Simulation summary

With r2SCAN, we obtain for monoclinic Ru6TaV3 (space group P21/m) a volume of 14 Å³ per atom. With r2SCAN, we obtain for LaAl2CmO6 (space group Imm2) an energy of formation of -3.5 eV per atom.